Simulation summary

formula	system	method	remark	result
gas-phase reaction GeF4(NH3) → GeF4 + NH3	-	PBE0-D3(BJ)	not checked against measurements	bond dissociation enthalpy at 298 K 70.3 kJ/mol; reaction entropy at 298 K and 1 bar 134 J/(mol K)
gas-phase reaction SnCl4(NH3) → SnCl4 + NH3	-	r²SCAN-D4//PBE0-D3(BJ)	not checked against measurements	bond dissociation enthalpy at 298 K 65.7 kJ/mol
gas-phase reaction LaCl2(NEtMe) → LaCl2 + NEtMe	-	ωB97M-V//PBE0-D3(BJ)	not checked against measurements	bond dissociation enthalpy at 298 K 374.7 kJ/mol; Gibbs energy of reaction at 298 K and 1 bar 322 kJ/mol; Gibbs energy of reaction at 500 K and 1 bar 284 kJ/mol; Gibbs energy of reaction at 700 K and 1 bar 246 kJ/mol
gas-phase reaction Fe(C4H6)(CO)3 → Fe(C4H6)(CO)2 + CO	C4H6: butadiene	ωB97M-V//PBE0-D3(BJ)	this method missed its lab check; unsure, as CCSD(T) disagrees; a ground state's spin is unsure	bond dissociation enthalpy at 298 K 150.6 kJ/mol; Gibbs energy of reaction at 298 K and 1 bar 96 kJ/mol; Gibbs energy of reaction at 500 K and 1 bar 58 kJ/mol; Gibbs energy of reaction at 700 K and 1 bar 20 kJ/mol
gas-phase reaction ZrCl4(NH2Me) → ZrCl4 + MeNH2	-	r²SCAN-D4//PBE0-D3(BJ)	not checked against measurements	bond dissociation enthalpy at 298 K 101.1 kJ/mol
gas-phase reaction Ti(NCO)4 → Ti(NCO)3 + NCO	-	CCSD(T)//PBE0-D3(BJ)	not checked against measurements	bond dissociation enthalpy at 298 K 407.3 kJ/mol
gas-phase reaction NiCl2(tmeda) → NiCl(tmeda) + Cl	tmeda: tetramethylethylenediamine	CCSD(T)//PBE0-D3(BJ)	-	bond dissociation enthalpy at 298 K 342.7 kJ/mol
the gas-phase reaction Ba(OMe)2 → Ba(OMe) + OMe	-	PBE0-D3(BJ)	not checked against measurements	bond dissociation enthalpy at 298 K 363.0 kJ/mol; reaction entropy at 298 K and 1 bar 112 J/(mol K)
gas-phase reaction SnFCl3 → SnCl3 + F	-	ωB97M-V//PBE0-D3(BJ)	-	bond dissociation enthalpy at 298 K 450.3 kJ/mol; Gibbs energy of reaction at 298 K and 1 bar 408 kJ/mol; Gibbs energy of reaction at 500 K and 1 bar 380 kJ/mol; Gibbs energy of reaction at 700 K and 1 bar 351 kJ/mol
the gas-phase reaction TiCl4 → TiCl3 + Cl	-	ωB97M-V//PBE0-D3(BJ)	may be wrong, to judge by measurements	bond dissociation enthalpy at 298 K 351.7 kJ/mol; Gibbs energy of reaction at 298 K and 1 bar 308 kJ/mol; Gibbs energy of reaction at 500 K and 1 bar 278 kJ/mol; Gibbs energy of reaction at 700 K and 1 bar 249 kJ/mol
gas-phase reaction In(Me-amd) → In + Me-amd	Me-amd: N,N'-dimethylacetamidinato	r²SCAN-D4//PBE0-D3(BJ)	not checked against measurements; spin-orbit coupling is treated only roughly	bond dissociation enthalpy at 298 K 301.5 kJ/mol
gas-phase reaction In(iPrCp) → In + iPrCp	-	r²SCAN-D4//PBE0-D3(BJ)	not checked against measurements; spin-orbit coupling is treated only roughly	bond dissociation enthalpy at 298 K 290.9 kJ/mol
gas-phase reaction BH2(OEt) → BH2 + OEt	-	PBE0-D3(BJ)	not checked against measurements	bond dissociation enthalpy at 298 K 566.3 kJ/mol; reaction entropy at 298 K and 1 bar 170 J/(mol K)
gas-phase reaction MgCp(OSiMe3) → MgCp + OSiMe3	-	ωB97M(2)//PBE0-D3(BJ)	not checked against measurements	bond dissociation enthalpy at 298 K 476.7 kJ/mol
gas-phase reaction W(nPr)Cl5 → WCl5 + nPr	-	CCSD(T)//PBE0-D3(BJ)	spin-orbit coupling is treated only roughly	bond dissociation enthalpy at 298 K 109.9 kJ/mol
gas-phase reaction SiF4(thf) → SiF4 + THF	thf: tetrahydrofuran	ωB97M-V//PBE0-D3(BJ)	not checked against measurements	bond dissociation enthalpy at 298 K 25.8 kJ/mol; Gibbs energy of reaction at 298 K and 1 bar -18 kJ/mol; Gibbs energy of reaction at 500 K and 1 bar -50 kJ/mol; Gibbs energy of reaction at 700 K and 1 bar -82 kJ/mol